Simulation summary

Calculations on orthorhombic CaPb2S3 (Immm, no. 71) with r2SCAN+rVV10 yield an E_form of -1.26 eV/atom.
Calculations on monoclinic N6TaTi5 (C2/m, no. 12) with r2SCAN meta-GGA yield a stiffness coefficient c44 of 220 GPa, a stiffness coefficient c55 of 218 GPa, a stiffness coefficient c66 of 190 GPa, a stiffness coefficient c15 of -43.3 GPa, a stiffness coefficient c25 of 40.7 GPa and a stiffness coefficient c35 of -0.7 GPa.